According to DFT-HSE06, Mn16SiGe (C2/m) has a calculated band gap of 0.00 eV.
According to TASK, akimotoite (MgSiO3) ((11-20) plane strained biaxially by +3%, remaining dimensions unchanged) has a calculated band gap of 8.12 eV. When unstrained MgSiO3 (enstatite, Pbca) is measured, the band gap is 8.8 eV (300 K, normal-incidence specular reflectance).
According to DFT-PBEsol, Ti3MoC4 (I4/mmm) has an energy of formation of -0.76 eV/atom.
At the DFT-PBEsol level, Sn2ZnN (#194) shows an elastic constant C44 of 28.99 GPa, a Poisson's ratio (Hill average) of 0.350, a longitudinal speed of sound in a polycrystal of 3.601 km/s, a transverse speed of sound in a polycrystal of 1.728 km/s and an elastic Debye temperature of 221.9 K.